DFT-HSE06 run on RuNi2Cu2Al5(1 1 0) surface (space group P4/mmm), 4.2-Å-thick slab finished: DOS near E_F (about ±0.2 eV) = 0.402 states/eV per atom